Computed values

Formula; Space group; System; Theory; Remark; Isotropic ²⁹Si hyperfine coupling a [MHz]; Axial ²⁹Si hyperfine coupling b (A∥ = a + 2b) [MHz]
diamond cubic Si; Fd-3m; vacancy of Si next to interstitial O, charge +1, spin 1/2, about C2v symmetry, nucleus: Si with 4 Si at 2.35 Å, 3.86 Å from the atom with the most spin, mean of 2 alike; r²SCAN on HSE06 geometries; the isotropic part lacks core polarization; -7.92; 0.86